Compound & Method & Remark & Result \\
\hline
bilayer with ZrSe$_2$ on top of ZrS$_2$ & HSE06 with r2SCAN's spin-orbit shift & - & theoretical lower sheet's gap 1.98 eV; theoretical upper sheet's gap 1.08 eV \\
P4$_2$/mnm MgF$_2$(110) on top of I$\bar{4}$ BAsO$_4$(100) & r2SCAN+rVV10 with HSE06 band edges & - & valence offset (film less substrate) -0.442 eV; conduction offset (film less substrate) 2.45 eV \\
P6$_3$/mmc Mg(0001) grown on P6$_3$/mmc Ti$_2$AlN(0001) & r2SCAN+rVV10 & - & work of separation 2.66 J/m²; shortest distance across 2.77 Å; contact potential -1.03 eV \\
Fm-3m Ir(111) on Aea2 Si2CN4(100) & r2SCAN+rVV10 & - & shortest distance across 2.03 Å; interface dipole 0.121 eV \\
P$\bar{4}$2$_1$c Pd$_4$Se(100)/Fm$\bar{3}$m Li$_2$S(110) stack & r2SCAN+rVV10 with HSE06 band edges & this method failed a lab check: a barrier's change between two metals on one substrate & electron barrier 1.88 eV; hole barrier 2.44 eV \\
Fm$\bar{3}$m NaCl(100) grown on I$\bar{4}$2d MgGeP$_2$(110) & r2SCAN+rVV10 & - & work of separation 0.367 J/m²; shortest distance across 2.54 Å; interface dipole -1.24 eV \\
P6$_3$mc ZnO(10$\bar{1}$0) grown on I4$_1$/amd YVO$_4$(110) & r2SCAN+rVV10 & - & work of separation 1.04 J/m²; shortest distance across 2.06 Å; interface dipole -0.614 eV \\
P4$_1$2$_1$2 SiO$_2$(100) on top of P2$_1$/m Zn$_3$Mo$_2$O$_9$(001), coincidence cell 3 & r2SCAN+rVV10 with HSE06 band edges & - & valence offset (film less substrate) -0.782 eV; conduction offset (film less substrate) 2.37 eV \\